Computed values

an optimally tuned hybrid (PBE-based) gives SrGeTeO$_6$ (P312) a tuned fraction of short-range exact exchange of 26.7 % and a ⟨r²⟩ − ⟨r⟩² of the Wannier function used for tuning of 0.89 Å².
r2SCAN+rVV10 gives BaPd$_3$Sb$_2$ (C2/m) a second-highest principal plasma energy divided by the highest of 0.56, a solar absorptance of a flat surface of 46 %, a visible light transmittance of a film 200 nm thick of 0.00 %, a Q$_{LSP}$ (−ε′/ε″) at 555 nm of 0.12, a reflectance (555 nm) of 45 % and a reflectivity difference ΔR between polarisations at λ = 555 nm of 7 points.
Boltzmann equation in the hybrid HSE06, with Sb's mass set to 24.3 predicts that wurtzite-derived Mg$_2$SbN$_3$ (Cmc2$_1$) (temperature: 300, grain: 50, mass of: Sb, mass: 24.3) has a relative coherence contribution to the lattice thermal conductivity at 300 K (BTE, HSE06, mass of one element modified) of 0.60 %, a four-phonon scattering fraction for heat-carrying phonons at 300 K (BTE, HSE06, one element's mass changed) of 3.0 %, a MFP above which phonons carry half of the heat at 300 K (HSE06 Boltzmann transport, mass of one element altered) of 151.5 nm, an a-axis lattice thermal conductivity at 300 K (BTE, HSE06, atomic mass of one element modified) of 54.51 W m⁻¹ K⁻¹, a lattice thermal conductivity along the b axis at 300 K from the Boltzmann transport equation in HSE06 with the atomic mass of one element changed of 61.23 W m⁻¹ K⁻¹ and a κ$_{ph}$ parallel to c at 300 K from the Peierls–Boltzmann equation at the HSE06 level, with one element assigned a different mass of 69.61 W m⁻¹ K⁻¹.
DFT (r2SCAN) predicts that Sc3Ni2Zn3 (Cmcm) (spin-orbit: if heavy) has a phonon-limited resistivity at 300 K along the most conductive direction (r2SCAN, with any spin-orbit correction) of 51.11 μΩ·cm, a ratio of worst-direction to best-direction resistivity in r2SCAN, after any SOC correction of 4.18, a Ziman resistivity ρ$_e$-ph at T = 77 K (r²SCAN plus SOC correction, if any) of 16.07 μΩ·cm, a phonon-limited TCR at 300 K of 0.352 % per K, a Drude momentum relaxation time of electrons at 300 K in r2SCAN, with any spin-orbit coupling correction included of 6.2 fs and an ω$_p$ (r2SCAN + SOC correction, if any) of 3.06 eV.
DFT (r2SCAN) predicts that Sr$_2$Rh$_3$Sn (R$\bar{3}$m) has an average volume per atom of 20.6 Å³/atom.
DFT (r2SCAN) predicts that BaBiBS$_4$(100) surface (P$\bar{1}$) has a valence band maximum below the vacuum level of 5.57 eV.
DD-r2SCANH with spin-orbit coupling predicts that Mg$_3$SeS$_2$ (P$\bar{3}$m1) has a DD-r²SCANH direct–fundamental gap difference E$_g$,dir − E$_g$ of 1.00 eV.
DFT (r2SCAN) predicts that PtAs (P63/mmc) has a formation energy from the elements of -0.26 eV per atom.
DFT (r2SCAN) gives La$_2$MgAl$_3$ (R$\bar{3}$m) a formation energy from the elements of -0.45 eV per atom.
DFT-PBEsol predicts that SmCo₃B₂ (P6/mmm) has a density of 8.98 g/cc, an energy above the convex hull of competing phases of -4 meV per atom and a Fermi-level density of states of 0.52 per eV per atom.
HSE06, on the structure from r2SCAN+U, of the electrons alone, at long wavelengths predicts that GdTiSbO$_6$ (P312) has an optical birefringence of 0.178 and an optical refractive index of 2.014.
DFT (r2SCAN) predicts that calcium ferrite-type strontium indate has a maximum directional lattice thermal conductivity at 300 K from the Boltzmann transport equation with r2SCAN of 10.52 W m⁻¹ K⁻¹.
r2SCANh gives ordered Mg$_{0.25}$Zn$_{0.75}$Se (I$\bar{4}$2m) a calculated VBM–CBM gap of 2.78 eV.
hybrid DFT (HSE06) gives In5P3S3 (Pmm2) a net magnetic moment μ of 0.00 μB/atom.
DFT (r2SCAN) predicts that CdIn$_2$GeN$_4$ (Pmn2$_1$) has a formation energy from the elements of -0.10 eV per atom.
DFT (r2SCAN) predicts that antiperovskite La3InO (Pm-3m) (spin-orbit: if heavy) has an electrical resistivity of a square nanowire 8 nm wide at 300 K (r2SCAN, with any SOC correction) of 37.9 μΩ·cm.